Computed values

Calculations on SrMg2Zn4 [I4/mmm] with r2SCAN meta-GGA yield an atomic volume of 19.9 Å³ per atom.